{"formula": "In (indium metal)", "case": "(001)-oriented film, about 13 Å thick, with Sn for the outermost In", "xc": "DFT (PBE)", "work function Φ [eV]": 3.93}
{"formula": "K3GaO3", "sg": "C2/m", "case": "Rb substituting for K (6-fold site), 1 in 12", "xc": "DFT (PBE)", "remark": "doubtful: it includes the strain energy of another functional's geometry", "energy of substitution [eV]": 0.27}
{"formula": "Pd₂CaAs₂", "sg": "I4/mmm, no. 139", "case": "neutral arsenic on the calcium site (AsCa), 25-atom cell, from the pure elements", "xc": "optB88-vdW", "E_form [eV]": 3.74}
{"formula": "WNb₃Si₈", "sg": "Immm, no. 71", "case": "(010) surface, 12.2 Å film", "xc": "DFT (PBE)", "work function Φ [eV]": 4.26}
{"formula": "FeB-type HfSi", "sg": "Pnma", "case": "(100) surface, 13.7 Å film", "xc": "DFT-LDA", "DOS within ~0.2 eV of EF [states/eV per atom]": 0.446}
{"formula": "NiRuGe₂", "sg": "P2₁, no. 4", "case": "(001) surface, 14.2 Å film", "xc": "DFT (PBEsol)", "surface energy per unit area [J m⁻²]": 2.19}
{"formula": "PtSi (platinum monosilicide)", "case": "(100)-oriented film, about 11 Å thick", "xc": "DFT (PBE)", "work function Φ [eV]": 5.01}
{"formula": "RhTi₂", "sg": "I4/mcm, no. 140", "case": "silver substituting for rhodium (AgRh), 12.5% Ag", "xc": "DFT-LDA", "DOS within ~0.4 eV of EF [states/eV per atom]": 1.543}
{"formula": "Hg₃CdZn₂S₃Te₃", "sg": "Cm, no. 8", "xc": "PET-OMat-S (machine-learned potential)", "bulk modulus B0 [GPa]": 43}
{"formula": "TiSi2-type titanium digermanide", "case": "(100) surface, 3.7 Å film", "xc": "r2SCAN meta-GGA", "remark": "doubtful: it includes the strain energy of another functional's geometry", "surface energy per unit area [J m⁻²]": 1.45}
{"formula": "SnMg₄GeSi₂N₈", "sg": "P1, no. 1", "xc": "WC", "remark": "doubtful: it includes the strain energy of another functional's geometry", "excess enthalpy over a mechanical mixture of Pc Mg₂GeSiN₄ and Pc Mg₂SnSiN₄ [meV/atom]": 6.835}
{"formula": "Ge₂BiSbTe₅", "sg": "Cm, no. 8", "xc": "DFT (PBEsol)", "remark": "without LO-TO splitting", "highest-frequency Γ mode without LO–TO splitting [1/cm]": 160}
{"formula": "HgMg₂S₂Se", "sg": "P3m1, no. 156", "case": "bismuth substituting for selenium (BiSe), 1 in 4", "xc": "HSE06 hybrid DFT", "remark": "doubtful", "calculated width of the largest electronic gap close to EF [eV]": 0.529, "total spin magnetic moment of the cell [μ_B]": 0.000, "max. atomic spin moment ms [μ_B]": 0.000}
{"formula": "ZrSSe", "sg": "Cm, no. 8", "xc": "rVV10", "mean spacing of neighbouring layers [Å]": 6.034}
{"formula": "SnPtSe4", "sg": "C2/m", "case": "sheet, 1 layer", "xc": "rev-vdW-DF2", "avg. NN distance rNN [Å]": 2.566, "thickness between the outermost atoms [Å]": 3.041, "lattice constant a [Å]": 3.783, "unit-cell parameter b [Å]": 6.540}
{"formula": "In₂PSb", "sg": "R-3m, no. 166", "xc": "SevenNet-l3i5 (machine-learned potential)", "min. optical phonon freq. at Γ (imag. as negative) [1/cm]": 47.10}
{"formula": "Ga₆AlScO₁₂", "sg": "P1, no. 1", "xc": "DFT-LDA", "calculated band gap [eV]": 2.37}
{"formula": "CuPt-ordered Ga2PAs", "sg": "R3m", "case": "(11-20) surface, 4.0 Å film", "xc": "PBE+D3(BJ)+SOC", "CBM depth below vacuum [eV]": 3.64}
{"formula": "Mo₃TaS₈", "sg": "Imm2, no. 44", "xc": "vdW-DF2", "remark": "doubtful", "DOS within ~0.4 eV of EF [states/eV per atom]": 0.248}
{"formula": "Al₂NP", "sg": "P3m1, no. 156", "case": "(11-20) surface, 3.5 Å film", "xc": "HSEsol", "IP [eV]": 6.42}
{"formula": "LaYO₃ (lanthanum yttriate)", "sg": "P3m1, no. 156", "case": "(11-20) surface, 5.7 Å film", "xc": "HSE06@PBE", "IP [eV]": 5.03}
{"formula": "ScBSe₃", "sg": "I-4m2, no. 119", "case": "(100) surface, 3.6 Å film", "xc": "DFT-LDA", "calculated Eg (direct) [eV]": 0.418}
{"formula": "Hg₃MgS₃O", "sg": "P3m1, no. 156", "xc": "DFT (PBEsol)", "enthalpy of formation [eV atom⁻¹]": -0.56}
{"formula": "WC-type niobium(III) nitride", "sg": "P-6m2, no. 187", "case": "neutral native nitrogen interstitial (Nᵢ), 36-atom cell, Nb-rich", "xc": "DFT-LDA", "E_form [eV]": 7.03}
{"formula": "Ti3CrN4", "sg": "P4/mmm", "case": "B substituting for N (next to 6 Ti), 1 in 16", "xc": "r2SCAN meta-GGA", "energy of substitution [eV]": 2.70}
{"formula": "WGeSi", "sg": "I4mm", "case": "Sb substituting for Si, 1 in 9", "xc": "PET-OMat-S (machine-learned potential)", "energy of substitution [eV]": 2.06}
{"formula": "anatase HfO2", "sg": "I41/amd", "xc": "DFT (PBEsol)", "calculated band gap [eV]": 4.39, "experiment": "HfO2 (phase not stated): band gap 5.8 eV (approximate value)"}
{"formula": "CuS (cupric sulfide)", "sg": "Cmcm, no. 63", "case": "(001) surface, 5.3 Å film", "xc": "DFT-LDA", "DOS within ~0.2 eV of EF [states/eV per atom]": 0.962}
{"formula": "SnSi₃S₄Se₄", "case": "nanosheet", "xc": "DFT (PBE)", "remark": "doubtful: the cell and its end members may not have kept one structure", "mixing enthalpy ΔH_mix with respect to SiSSe and SnSSe in the same 2D structure [meV/atom]": 43.04}
{"formula": "TiZrSi₂", "sg": "Pmn2₁, no. 31", "case": "(100) surface, 7.4 Å film", "xc": "PET-OMAD-S (machine-learned potential)", "surface energy per unit area [J m⁻²]": 2.04}
{"formula": "Mo₃WGe₄Si₄", "sg": "P4mm, no. 99", "case": "neutral silicon monovacancy (VSi) (next to 4 Ge, 5 Mo and 1 Si), 24-atom cell, from the pure elements", "xc": "PET-OMat-S (machine-learned potential)", "E_form [eV]": 1.93}
{"formula": "Hf₂SSe₂Te", "sg": "P3m1, no. 156", "case": "neutral sulfur on the tellurium site (STe), 24-atom cell", "xc": "r2SCAN+D3(BJ)", "remark": "doubtful: the average over energy may be far from the value at the Fermi level itself, and can even change the other way", "DOS within ~0.4 eV of EF [states/eV per atom]": 0.259}